Task: estimate the r2SCAN with a full core hole result for an O atom (of a hydroxyl; neighbours Ga at 1.97 Å (which has 4 O), In at 2.14 Å (5 O), Zn at 2.47 Å (4 O); H at 0.981 Å; 0.98 Å from the defect) at interstitial H (charge +1; as a hydroxyl; nearest metals Ga at 2.4 Å, In at 2.7 Å, Zn at 2.9 Å, In at 2.9 Å and Zn at 3.2 Å) in low-density a-InGaZnO₄ model with ρ = 4.75 g·cm⁻³ (1 eV broadening, energy scale calibrated to ZnO's measured peak) (remark: not checked against measurements; a learned potential made the glass).
Answer: σ_peak of the O K-edge absorption (single peak) 1.99 Mb